DFT results

Within RPA@r2SCAN, Ni3InSn3 [Cm] (remark: doubtful: it includes the strain energy of another functional's geometry) is found to have a ΔH_f of -0.22 eV atom⁻¹.
Within TASK, Ga₂Al₄P₅As [#156] is found to have a hole eff. mass (directional harmonic avg.) of 0.408 m_0 and a 50th-percentile optical transition energy of 5.872 eV.
Within DFT (PBEsol), Ba₂SnGeO₆ [#123] (+2.4% biaxial strain in the (001) plane, other dimensions held) is found to have an average nearest-neighbor distance ⟨d_NN⟩ of 2.161 angstrom, a smallest first-neighbour distance of barium of 2.813 angstrom and a longest Ba–X distance (X = first-shell neighbor) of 2.945 angstrom.
Within PET-MAD-S 1.6 (machine-learned potential), WAl4 [I4/m] (remark: doubtful: the cell is unstable against strain in DFT) is found to have a compression modulus of 129 GPa.
La₂ScInN [#123] was studied in BEEF-vdW, where its mean atomic volume equals 24.6 Å^3/atom.
LiNCO [#160] was studied in optB88-vdW (remark: without LO-TO splitting), where its ω_max(Γ) equals 2200 cm^-1.
AlGeS₃ [#162] was studied in r2SCAN+D3(BJ), where its stiffness matrix element C13 equals 7.02 GPa, its stiffness matrix element C33 equals 35.49 GPa, its stiffness matrix element C44 equals 3.85 GPa and its polycrystalline Poisson's ratio ν (Hill average) equals 0.277.
In₂Al₄As₃P₃ [#156] (-1.5% biaxial strain in the (0001) plane) was studied in optPBE-vdW, where its hole eff. mass (directional harmonic avg.) equals 0.261 m_0.